DFT results

We ran DFT-LDA on SnPtS2Se2 (space group P2/m) (remark: doubtful: the gap is so narrow that the bands may be crossed or inverted) and found that its theoretical bandgap is 0.07 eV.
We ran DFT (PBEsol) on Ca2AuN (space group Fm-3m) and found that its theoretical bandgap is 0.24 eV.